First-principles data

splitting of chemisorbed CH3CH2CH2 into adsorbed CH3CH2CH and a hydrogen adatom on Si-terminated Mo5Si3(110)
functional: rev-vdW-DF2
remark: this method missed its lab check; the barrier may be too low, as DFT didn't follow the whole path
activation energy from the adsorbed reactant: 0.77 eV

Ag atom occupying the N lattice site of a freestanding h-BN single layer
functional: rev-vdW-DF2
remark: not checked against measurements
formation energy when neutral (from fcc Ag and N2 gas): 8.27 eV

Zr (space group P63/mmc), C hopping between interstitial positions, fastest diffusion direction, in the (001) plane, p(CH4) = p(H2) = 1 bar, assuming a dilute solution and no compound formation
functional: RPBE + harmonic transition-state theory on rescaled r²SCAN geometries and vibrations
remark: the same calculation in r2SCAN missed its lab check on diffusivities; beyond the dilute limit, so only a formal value
log10 P (permeability in atoms/m/s, T = 100 °C): 8.7
log10 P (permeability in atoms/m/s, T = 400 °C): 17.3
log10 P (permeability in atoms/m/s, T = 800 °C): 21.6

monoclinic HfO2, pair made of N substituting for O and Sn substituting for Hf, charge +2, spin 1/2, on the O site with 3 Hf at a mean 2.08 Å, about C1 symmetry, nucleus: Hf with 7 O at 2.05 to 2.26 Å, 3.06 Å from the atom with the most spin
functional: PBEsol on HSE06 geometries
remark: the isotropic part lacks core polarization
A_iso(¹⁷⁷Hf): 19.3 MHz
axial part (A∥ − A_iso)/2 of the ¹⁷⁷Hf hyperfine tensor: 1.86 MHz